First-principles data

- gas-phase dissociative ionization e⁻ + As(tBu) → As + tBu⁺ + 2 e⁻: PBE0-D3(BJ)//ωB97X-D3(BJ) (remark: not checked against measurements) thermochemical reaction threshold ΔE(0 K) 8.77 eV
- polar o-HfO2 with 6.25% of the cations replaced by Ca and 3.12% of the O sites left vacant as compensation, stress-free, one quasi-random Hf30Ca2O62 cell: r2SCAN+rVV10 (remark: not checked against measurements) unit-cell parameter a 5.241 Å, b 5.023 Å, c-axis lattice parameter 5.085 Å
- Pd_4 cluster adsorbed on Cu(100), lowest form found, unreacted with the surface: r2SCAN+rVV10 (remark: this method missed its lab check; a larger cell may hold a lower, longer shape) −E_form per atom of the adsorbed cluster, relative to isolated adatoms (positive = stable) 0.24 eV, adatom detachment energy (one atom, final state an isolated adatom) 0.39 eV, Eb = (E_slab + n E_atom − E_cluster/slab)/n 4.23 eV, dissociation energy into adsorbed 2-atom and 2-atom clusters 0.48 eV
- wurtzite Al0.67Sc0.33N with Y on 8.33% of the cation sites, stress-free, one quasi-random Al28Sc16Y4N48 cell, single domain: LDA (remark: the same calculation in r2SCAN+rVV10 missed its lab check) piezoelectric coefficient d33 40.2 pm/V, piezoelectric coefficient d31 -14.9 pm/V, piezoelectric coefficient d15 -3.0 pm/V, film piezoelectric modulus d33,f under substrate clamping, along c 16.65 pm/V
- isolated slab with 8 metal-atom layers built from bulk Fm-3m HfO2 in the (111) orientation, bare, held to its symmetry: PBEsol on r2SCAN+rVV10 geometries (remark: not checked against measurements) energy of the parent bulk crystal relative to the bulk monoclinic (P21/c) phase 203.4 meV per cation
- GaN, substitutional zinc impurity at the gallium site (Zn_{Ga}), charge 0, spin 1/2, about Cs symmetry, nucleus: Ga with 4 N at 1.93 to 1.95 Å, 1.94 Å from the atom with the most spin, mean of 2 alike: HSE06 (remark: the isotropic part lacks core polarization) isotropic hf interaction constant a of ⁶⁹Ga -91.6 MHz, anisotropic part (A∥ − a_iso)/2 of the ⁶⁹Ga hyperfine interaction 2.03 MHz
- interstitial O near the interface of amorphous HfO2 on amorphous In3GaZn2O8, 1.8 Å into the amorphous In3GaZn2O8 from interface 1, bonded to 1 Hf + 1 O at charge +2, bonded to 1 Hf + 2 Zn at charge -2: HSE06 (remark: one site in one model; a metastable level; its depth differs with its charge; this method missed its lab check) Fermi level above the amorphous In3GaZn2O8 VBM at which charge states -1 and -2 have equal formation energy 1.24 eV, EC − Et (-1/-2, a-In3GaZn2O8) 1.02 eV, Fermi level above the amorphous HfO2 VBM at which charge states -1 and -2 have equal formation energy 1.59 eV, EC − Et (-1/-2, a-HfO2) 3.97 eV
- polar o-phase (Pca21) Hf0.5Zr0.5O2 (111) film with 5 layers of metal ions and vacuum on both sides, polar axis c, Hf and Zr in alternate planes, with 4 × (O replaced by NH) on each face per 45 Å² cell: r2SCAN+rVV10 (remark: the same calculation in HSE06 missed its lab check; sensitive to the arrangement of H; the k-mesh can miss a band edge) ionisation energy I from bulk Ev at the surface with positive bound charge 4.77 eV, depth of the bulk valence band maximum below the vacuum level of the negative polar face 6.49 eV
- wurtzite-type Al0.83Sc0.17N with gadolinium substituted on 12.5% of the cation sites, stress-free, one quasi-random Al34Sc8Gd6N48 cell, single domain: r2SCAN (remark: not checked against measurements) C11 284 GPa, C12 141 GPa, C13 122 GPa, C33 237 GPa, C44 92 GPa
- OSG network (SiCOH) of composition Si27C18O45H54 with 1.5 silicon atoms per CH3 group, one HCl molecule, at one cell's lowest site, centred 2.92 Å from the nearest atom of the undisturbed glass, closest contact H to O 1.91 Å, at rest: r2SCAN+rVV10 (remark: the glass is a bond-switching model) guest harm. vib. freq. (highest, glass fixed) 2630 1/cm, harmonic wavenumber ν̃ of the 2nd highest guest mode in a rigid glass matrix 540 1/cm, 3rd highest guest harmonic frequency in the frozen-host approximation 420 1/cm, ω_harm of the guest (4th highest mode, fixed host) 90 1/cm, ω_harm of the guest (5th highest mode, fixed host) 50 1/cm, ω_harm of the guest (6th highest mode, fixed host) 30 1/cm
- 9R Li (space group R-3m): PBEsol + Boltzmann transport with electron-phonon scattering electrical resistivity due to phonon scattering at 295 K, current along a 10.2 uOhm cm, ρc(295 K), phonon-limited 9.72 uOhm cm, electron-phonon resistivity ρe-ph at 295 K (inverse of the orientationally averaged conductivity) 10.1 uOhm cm, electron mean free path λ at 295 K, from the ρλ product and the phonon-limited resistivity 9.55 nm
- gas-phase dissociative electron attachment e⁻ + ZrCl3(NEt2) → ZrCl3 + NEt2⁻: r2SCAN-D4//ωB97X-D3(BJ) (remark: not checked against measurements) thermochemical reaction threshold ΔE(0 K) 3.10 eV
- the reaction SiHF2* → SiHF* + F* on Ir(211): rev-vdW-DF2 F-Si bond length in the transition state (breaking bond) 2.41 Å, magnitude of the imaginary vibrational wavenumber at the saddle point, slab kept rigid 190 1/cm, net Bader charge of the adsorbate at the transition state 0.17 e, ZPVE correction to the forward barrier height -0.04 eV
- dicobalt hexacarbonyl tert-butylacetylene adsorbed on fluorinated α-Al2O3(0001), with 15.3 bridging F per nm², coverage 0.73 per nm², intact: r2SCAN+rVV10 net QTAIM charge of the adsorbate 0.02 e, adsorption-induced vacuum level shift 0.25 eV
- undercoordinated Si atom with three Si neighbours near the interface of a La-doped HfO2/SiO2 stack on Si(001), 0.7 Å into the Si from interface 1, the upper (001) face of Si against SiO2: HSE06 (remark: one site in one model) integrated spin density in charge state -1 0.00 μB, minimum bond length at the Si atom (Si–Si bond), charge state -1 2.345 Å, intrinsic atomic orbital charge, Si atom, q = -1 -0.32 e
- amorphous indium gallium oxide with an atomic In:Ga ratio of 2:1, Ga atom (bonded to 4 O; 3.33 Å from the defect) at interstitial H (charge +1; as a hydroxyl; nearest metals Ga at 2.3 Å, Ga at 2.5 Å, In at 2.7 Å, In at 3.1 Å and In at 3.3 Å): r2SCAN (remark: such values missed their lab check; a learned potential made the glass; includes a lasting rearrangement of the glass) ⁷¹Ga quadrupole coupling constant (C_Q) 18.3 MHz, η (EFG) 0.69
- In–Sb bond cleavage in InCl2(H2O)-SbH2 (a cluster model of InSb) by HCl in aqueous solution, 3 further explicit waters, etchant at 1 mol/L, its parts already together, an alternative to the lowest path found, a path on which the metal first binds the new group: PBE0-D3(BJ)/SMD//B3LYP-D4 (remark: this method missed its lab check; the metal has fewer neighbors than in many solids, so may react far more easily than its film; the metal may hold too few waters; ωB97M-V's barriers on metals are below measured ones) Gibbs free energy of activation ΔG‡ at 25 °C for the greatest climb from the reactants or any previously reached minimum 83.9 kJ mol⁻¹
- gas-phase dissociation Si(NHtBu)2⁺ → Si(NHtBu) + NHtBu⁺ (rearranged): ωB97M-V//ωB97X-D3(BJ) (remark: not checked against measurements) fragmentation energy at 0 K 1.50 eV
- NF3 bound to hydroxylated bixbyite-phase Y2O3(111), areal density of bridging OH 3.1/nm², coverage 0.52 per nm², intact: r2SCAN+rVV10 (remark: at best metastable, as a reacted form is lower in r2SCAN+rVV10) net QTAIM charge of the adsorbate -0.04 e, adsorption-induced vacuum level shift -0.06 eV
- Mg substituting for Ru at the Σ3 (112)[1-10] symmetric tilt grain boundary in CsCl-type RuAl, one solute atom per 0.87 nm²: r2SCAN (remark: not checked against measurements; the host has moments that may be an artifact) minimum segregation energy over all sites, relative to a substitutional site in bulk RuAl (negative if bound) -0.42 eV
- pseudomorphic W film on Rh(110): rev-vdW-DF2 (remark: the same calculation in r2SCAN+rVV10 missed its lab check on wetting) ΔEf (ML 1) per atom vs. unstrained bulk metal, negative for wetting 0.32 eV, ΔEf (ML 2) per atom vs. unstrained bulk metal 0.39 eV, ΔEf (ML 3) per atom vs. unstrained bulk metal 0.36 eV, first-monolayer wetting energy per unit area relative to the bulk metal (negative = wetting) 0.51 J m-2, adsorption energy per atom of the first monolayer, free-atom reference (positive = exothermic) 8.41 eV, overlayer-to-subsurface energy difference per atom, E_sub − E_surf, for the first ML capped by one substrate layer -0.96 eV
- substitutional Ta at a site 4.5 Å below the Ti(0001) surface: BEEF-vdW on rescaled rev-vdW-DF2 geometries (remark: the same calculation in rev-vdW-DF2 missed its lab check on pure metals; magnetic, but relaxed without spin) substitutional energy of Ta at the Ti site (μ_Ta and μ_Ti from the pure solids) 0.31 eV
- He–Be pair (neutral atoms, isolated), lowest electronic state found, head-on collision, by centre-of-mass energy: scalar-relativistic LDA (remark: not checked against measurements) r_min at 1000 eV 0.0790 Å
- Ti5Si3 (space group P63/mcm, No. 193), averaged over orientations, single crystal with fully diffuse surfaces: PBEsol + a Boltzmann size-effect model (remark: not checked against measurements; its bulk resistivity comes from a calculation that missed its lab check) line resistivity at 295 K (5 nm CD, aspect ratio 1) 93.1 uOhm cm, line resistivity at 295 K (10 nm CD, aspect ratio 1) 69.7 uOhm cm, line resistivity at 295 K (20 nm CD, aspect ratio 1) 58.5 uOhm cm, line resistivity at 295 K (50 nm CD, aspect ratio 1) 52.3 uOhm cm